intermetallic TiPd in Pmma, #51, keeping the TiAg lattice by HSE06 (remark: without LO-TO splitting) → highest optical phonon frequency at Γ 183 cm^-1
intermetallic CoNi₂Al in R-3m, #166 by GGA-PBEsol (remark: without LO-TO splitting) → highest optical phonon frequency at Γ 361 cm^-1
ordered GeAs₀.₂₅P₀.₇₅ in I4mm, #107, at 9 GPa by HSE06 (remark: without LO-TO splitting) → highest optical phonon frequency at Γ 368 cm^-1
intermetallic SrPtZn in P6₃/mmc, #194 by GGA-PBEsol (remark: without LO-TO splitting) → highest optical phonon frequency at Γ 201 cm^-1